Computed values

optB88-vdW predicts that ordered Mg0.75Zn0.25S [P-43m, No. 215] has an energy of mixing from ZnS and MgS in the F-43m structure of 8.060 meV/atom.